* amorphous SiO2 with 4.1×10¹⁴ OH/cm², TiI4 adsorbed on a full inhibitor layer of (dimethylamino)trimethylsilane (bound by SiMe3(NMe2) + H* → SiC3H9* + C2H7N; 2.8 per nm²), 1.45 nm² cell, gas at 10 Pa: transition-state theory on ωB97M-V//r²SCAN+rVV10 (remark: not checked against measurements; one patch of a glass that a learned potential made; the slab has a lower form; with estimated vibrations) common logarithm of the fraction of sites occupied by the intact molecule at equilibrium at 400 °C, disregarding reactions -10.4
* amorphous HfO2 with 6.7×10¹⁴ OH/cm², methoxo(methyl)bis(methylcyclopentadienyl)hafnium adsorbed on a full inhibitor layer of ethanol (bound by EtOH + OH* → C2H5O* + H2O; 5.9 per nm²), 1.19 nm² cell, gas at 10 Pa: transition-state theory on r²SCAN+rVV10 (remark: not checked against measurements; one patch of a glass that a learned potential made; with estimated vibrations) common logarithm of the fraction of sites occupied by the intact molecule at equilibrium at 250 °C, disregarding reactions -7.7
* bare TiN(100), Mo(CO)6 adsorbed on a full inhibitor layer of ethanethiol (bound by EtSH → C2H5S* + ½ H2; 5.0 per nm²), less one molecule per cell,, 1.78 nm² cell, gas at 10 Pa: transition-state theory on r²SCAN+rVV10 (remark: not checked against measurements; with estimated vibrations) common logarithm of the fraction of sites occupied by the intact molecule at equilibrium at 250 °C, disregarding reactions -7.7
* bare Cu(111), triisobutylaluminium adsorbed on a full inhibitor layer of aniline (bound by aniline → C6H6N* + ½ H2; 5.4 per nm²), less one molecule per cell,, 1.48 nm² cell, gas at 10 Pa: transition-state theory on rev-vdW-DF2//r²SCAN+rVV10 (remark: not checked against measurements; with estimated vibrations) common logarithm of the fraction of sites occupied by the intact molecule at equilibrium at 250 °C, disregarding reactions -10.3
* bare W(110) surface, WOCl4 adsorbed on a full inhibitor layer of (dimethylamino)trimethylsilane (bound by SiMe3(NMe2) → SiC5H14N* + ½ H2; 2.0 per nm²), less one molecule per cell,, 1.48 nm² cell, gas at 10 Pa: transition-state theory on optB88-vdW//r²SCAN+rVV10 (remark: not checked against measurements; with estimated vibrations) common logarithm of the fraction of sites occupied by the intact molecule at equilibrium at 400 °C, disregarding reactions 0.0
* bare Ru(0001) surface, tetrakis(tert-butoxo)hafnium adsorbed on a full inhibitor layer of (dimethylamino)trimethylsilane (bound by SiMe3(NMe2) → SiC5H14N* + ½ H2; 1.9 per nm²), 1.57 nm² cell, gas at 10 Pa: transition-state theory on optB88-vdW//r²SCAN+rVV10 (remark: not checked against measurements; with estimated vibrations) common logarithm of the fraction of sites occupied by the intact molecule at equilibrium at 250 °C, disregarding reactions -8.0